{"compound": "N_O-H complex near the a-HfO2/a-InGaZn4O7 interface", "system": "distance from interface 1 into the amorphous InGaZn4O7: 6.7 Å", "method": "HSE06", "remark": "one site in one model; includes a wider rearrangement of the stack; the passivant doesn't stay bonded at the defect; not checked against measurements", "binding energy of H relative to a free H atom (positive if bound), charge state +1 before and after binding [eV]": 3.37}
{"compound": "O-deficient site (V_O) with added H close to the a-HfO2/a-InGa3Zn2O8 interface", "system": "distance from interface 1 into the amorphous InGa3Zn2O8: 1.4 Å", "method": "HISS", "remark": "one site in one model; includes a wider rearrangement of the stack; a lower structure may be missing; the passivant doesn't stay bonded at the defect; its depth differs with its charge; not checked against measurements", "binding energy of H relative to a free H atom (positive if bound), Fermi level at the VBM of amorphous InGa3Zn2O8 [eV]": 6.05, "energy released on binding a free H atom, with the Fermi level at mid-gap of amorphous InGa3Zn2O8 [eV]": 4.14}
{"compound": "O-deficient site (V_O) with added H close to the a-Al2O3/a-InGaZnO4 interface", "system": "distance from interface 1 into the amorphous Al2O3: 5.1 Å", "method": "r²SCAN", "remark": "one site in one model; a nearby site is lower; a lower state of another sort isn't counted; a lower structure may be missing; the passivant doesn't stay bonded at the defect; not checked against measurements", "binding energy of H relative to a free H atom (positive if bound), Fermi level at the VBM of amorphous InGaZnO4 [eV]": 4.96, "energy released on binding a free H atom, with the Fermi level at mid-gap of amorphous InGaZnO4 [eV]": 4.20, "binding energy of H relative to a free H atom (positive if bound), Fermi level at the CBM of amorphous InGaZnO4 [eV]": 3.45}
{"compound": "O-deficient site (V_O) with added H close to the a-HfO2/a-SiO2 interface", "system": "distance from interface 1 into the amorphous HfO2: 1.2 Å", "method": "HISS", "remark": "one site in one model; a nearby site is lower; a lower state of another sort isn't counted; a lower structure may be missing; the passivant doesn't stay bonded at the defect; not checked against measurements", "binding energy of H relative to a free H atom (positive if bound), charge state +2 before and after binding [eV]": 1.28}
{"compound": "a regular C-C bond with added H near the interface of SiO2 on the polar faces of 4H-SiC (model 4)", "system": "1.1 Å into the 4H-SiC from interface 1, the Si face, (0001), of 4H-SiC against SiO2", "method": "r²SCAN", "remark": "one site in one model; the passivant doesn't stay bonded at the defect; not checked against measurements", "binding energy with respect to free atomic hydrogen (positive when bound) for EF at the valence band edge of 4H-SiC [eV]": 2.69}
{"compound": "O-deficient site (V_O) with added H close to the a-SiO2/a-InGaZnO4 interface", "system": "distance from interface 1 into the amorphous InGaZnO4: 6.4 Å", "method": "HISS", "remark": "one site in one model; a nearby site is lower; a lower state of another sort isn't counted; a lower structure may be missing; the passivant doesn't stay bonded at the defect; includes a wider rearrangement of the stack; an unsure charge correction; not checked against measurements", "binding energy of H relative to a free H atom (positive if bound), Fermi level at the VBM of amorphous InGaZnO4 [eV]": 6.95, "energy released on binding a free H atom, with the Fermi level at mid-gap of amorphous InGaZnO4 [eV]": 5.17}
{"compound": "substitutional gallium on the indium site with additional hydrogen in the vicinity of the amorphous Al2O3/bixbyite In2O3(001) interface", "system": "3.7 Å from interface 1, on the bixbyite In2O3 side", "method": "HSE06", "remark": "one site in one model; not checked against measurements", "E_bind referenced to a free H atom (Fermi energy at the VBM of bixbyite-phase In2O3, positive if favorable) [eV]": 5.13, "energy cost of removing the bound H as a free atom with EF at mid-gap of bixbyite-phase In2O3 [eV]": 3.83, "E_bind(H) (isolated-atom reference, exothermic positive, EF = E_CBM of bixbyite In2O3) [eV]": 2.53}
{"compound": "Si dangling bond (backed by three O) with added H near the interface of nitrided SiO2 on Si(001)", "system": "distance from interface 1 into the amorphous SiO2: 5.9 Å", "method": "r²SCAN", "remark": "one site in one model; a lower structure may be missing; the same calculation in HSE06 missed its lab check", "binding energy of H relative to a free H atom (positive if bound), charge state 0 before and after binding [eV]": 4.11, "energy required to remove H as a free atom with EF at the top of the Si valence band [eV]": 4.11, "binding energy referenced to a single H atom in vacuum (Fermi level midway between the Si VBM and CBM, positive for exothermic binding) [eV]": 4.11, "H binding energy with respect to the isolated atom, Fermi energy at the conduction-band edge of Si (positive if binding is favourable) [eV]": 4.11}
{"compound": "O dangling bond (backed by one Si) with added H near the interface of SiO2 on Si0.75Ge0.25(110) strained to Si", "system": "distance from interface 1 into the amorphous SiO2: 5.8 Å", "method": "HSE06", "remark": "one site in one model; a lower structure may be missing; this method missed its lab check", "binding energy of H relative to a free H atom (positive if bound), charge state 0 before and after binding [eV]": 5.47, "energy released on binding a free H atom when EF lies at the top of the Si0.75Ge0.25 valence band [eV]": 4.78, "binding energy relative to an isolated H atom with the Fermi level at midgap of Si0.75Ge0.25 (positive = bound) [eV]": 4.33, "energy gain on capture of a neutral H atom from vacuum (Fermi level at the Si0.75Ge0.25 conduction-band minimum, positive if exothermic) [eV]": 3.88}
{"compound": "an O vacancy with added H near the interface of amorphous Al2O3 on amorphous InGaZn4O7", "system": "1.9 Å into the amorphous Al2O3 from interface 1", "method": "HSE06", "remark": "one site in one model; a lower structure may be missing; the passivant doesn't stay bonded at the defect; not checked against measurements", "binding energy of H relative to a free H atom (positive if bound), Fermi level at the VBM of amorphous InGaZn4O7 [eV]": 4.90, "energy released on binding a free H atom, with the Fermi level at mid-gap of amorphous InGaZn4O7 [eV]": 3.67, "binding energy of H relative to a free H atom (positive if bound), Fermi level at the CBM of amorphous InGaZn4O7 [eV]": 2.43}
{"compound": "Al_In-H complex near the a-HfO2/a-In3GaZn2O8 interface", "system": "distance from interface 1 into the amorphous In3GaZn2O8: 6.9 Å", "method": "HISS", "remark": "one site in one model; includes a wider rearrangement of the stack; not checked against measurements", "binding energy of H relative to a free H atom (positive if bound), Fermi level at the VBM of amorphous In3GaZn2O8 [eV]": 6.17, "energy released on binding a free H atom, with the Fermi level at mid-gap of amorphous In3GaZn2O8 [eV]": 4.58, "binding energy of H relative to a free H atom (positive if bound), Fermi level at the CBM of amorphous In3GaZn2O8 [eV]": 2.99}
{"compound": "an In dangling bond (backed by two As and one O) with added H near the interface of HfO2 on In-terminated InAs(001)", "system": "0.2 Å into the InAs from interface 1, the upper cation-terminated (001) face of InAs against HfO2", "method": "HSE06", "remark": "one site in one model; a lower structure may be missing; not checked against measurements", "binding energy of H relative to a free H atom (positive if bound), charge state 0 before and after binding [eV]": 2.58, "energy released on binding a free H atom when EF lies at the top of the InAs valence band [eV]": 1.57, "binding energy relative to an isolated H atom with the Fermi level at midgap of InAs (positive = bound) [eV]": 1.70, "energy gain on capture of a neutral H atom from vacuum (Fermi level at the InAs conduction-band minimum, positive if exothermic) [eV]": 1.82}